Computed values

| Compound | Symmetry | Case | Functional | ¹¹⁹Sn IS range over all sites [mm/s] | Peak separation of the ¹¹⁹Sn quadrupole doublet [mm/s] |
|---|---|---|---|---|---|
| PtSnSi | R-3m | element: Sn | r2SCAN+rVV10 | 0.00 | 0.01 |